Simulation summary

| Compound | System | Theory | Remark | Reactive adsorption energy from the gas (negative if exothermic) [eV] |
|---|---|---|---|---|
| Si2Cl6 on a clean silicon (100) surface, p(2×2) reconstruction with asymmetric (buckled) dimers | coverage 0.85 per nm², reacted: split into Si2Cl5 (on Si) and Cl (on Si), 1 Si-Cl bond opened | r²SCAN+rVV10 | this method missed its lab check; other products may be lower | -2.78 |
| acetic acid adsorbed on bare α-Al2O3(0001) | coverage 0.73 per nm², reacted: split into C2H3O2 (on Al) and H (on O), 1 O-H bond opened | RPBE-D3//r²SCAN+rVV10 | other products may be lower | -2.16 |